r²SCAN on HSE06 geometries run on germanium, vanadium in an interstitial position, +2 charge state, total spin 3/2, roughly tetrahedral (Td) symmetry, at the experimental lattice finished: integrated spin density summed over all Ge sites = 0.47 electrons, integrated spin density summed over all V sites = 2.54 electrons
PBEsol on HSE06 geometries run on baddeleyite (zirconia), (Ge_Zr + Ge_Zr) complex, -1 charge state, S = 1/2, symmetry close to C1 (remark: this charge is never the stable one) finished: integrated spin density summed over all Ge sites = 0.42 electrons, integrated spin density summed over all O sites = 0.51 electrons, integrated spin density summed over all Zr sites = 0.06 electrons
DD-PBE0 on HSE06 geometries run on zinc-blende Si₀.₅Ge₀.₅, vanadium in an interstitial position, ordered alloy phase, nearly tetrahedral (~Td) spin-3/2 center, charge state +2 finished: integrated spin density summed over all Ge sites = 0.56 electrons, integrated spin density summed over all Si sites = 0.19 electrons, integrated spin density summed over all V sites = 2.25 electrons
HSE06 run on rutile germanium dioxide, (N_O + N_O) complex, -1 charge state, S = 1/2, symmetry close to C1 finished: integrated spin density summed over all Ge sites = -0.02 electrons, integrated spin density summed over all N sites = 0.93 electrons, integrated spin density summed over all O sites = 0.09 electrons
PBEsol on HSE06 geometries run on cubic yttrium oxide, (V_O + Ge_Y) complex, charge state -2, total spin 1/2, Y site with CN = 6 (avg. Y–O 2.28 Å), point group ≈ C1 finished: integrated spin density summed over all Ge sites = 0.58 electrons, integrated spin density summed over all O sites = 0.26 electrons, integrated spin density summed over all Y sites = 0.17 electrons